[GFN1-xTB (tight binding)] Ga5Al3P8 [P3m1]: polycrystalline shear modulus in the Voigt-Reuss-Hill approximation = 37.36 GPa, Hill Young's modulus EH = 94.92 GPa, elastic stiffness constant C11 = 123.6 GPa, elastic stiffness constant C12 = 47.23 GPa, elastic stiffness constant C13 = 33.21 GPa, elastic stiffness constant C33 = 145.3 GPa
[PBEsol] rhombohedral SnPb3Se3Te [R3m, rhombohedral] (remark: doubtful: the gap is so narrow that the bands may be crossed or inverted): calculated E_gap = 0.07 eV
[PBEsol] tetragonal InAuS2 [P-4m2, tetragonal] (remark: without LO-TO splitting): highest phonon wavenumber at q = 0 (without LO–TO splitting) = 287 cm-1
[SevenNet-l3i5 (machine-learned potential)] rhombohedral RhNaF6 [R-3, rhombohedral]: formation energy = -1.83 eV/atom
[r2SCAN] orthorhombic MgSrGe [Pnma, orthorhombic]: bulk modulus B = 44 GPa
[r2SCAN+SOC] orthorhombic Zn4BeSe3Te2 [Imm2, orthorhombic], -1% axial strain in the [010] direction: elastic strain energy = 0.632 meV atom⁻¹, applied uniaxial stress (σ > 0 for tension) = -0.854 GPa
[DD-RSH-CAM] cubic Ba2KO6I [Fm-3m, cubic]: calculated smallest direct gap = 7.199 eV
[r2SCAN+D3(BJ)] trigonal Mo3WS4Se2Te2 [P3m1, trigonal]: atomic volume = 20.2 Å^3/atom
[HSE06] monoclinic Ga5P4Sb [Cm, monoclinic] (remark: without LO-TO splitting): highest phonon wavenumber at q = 0 (without LO–TO splitting) = 381 cm-1
[PBEsol+DMFT] hexagonal Co2Ge: long-time d-shell moment in the paramagnet (maximum over sites) = 0.413 μB, largest instantaneous d-electron local moment = 1.464 μB, mass enhancement factor = 1.627
[PET-OMAD-S (machine-learned potential)] trigonal Ga6NP4As [P3m1, trigonal]: bulk modulus B = 83 GPa
[MACE-MPA-0 (machine-learned potential)] tetragonal Bi4Sr4Rb3K [I4mm, tetragonal]: polycrystalline transverse sound velocity = 1.173 km/s, Debye characteristic temperature from elastic data = 108.5 K